DFT results

1. tetragonal AuCaCuGa₂ (space group I4̄m2, No. 119): r2SCAN resistivity × MFP, worst axis 11.0 ×10⁻¹⁶ Ω m²
2. InGaF6 (space group R-3): r2SCAN elastic constant C11 63.4 GPa, elastic constant C12 -13.3 GPa, elastic constant C13 29.5 GPa, elastic constant C33 101 GPa, elastic constant C44 55.6 GPa, elastic constant C14 -25.7 GPa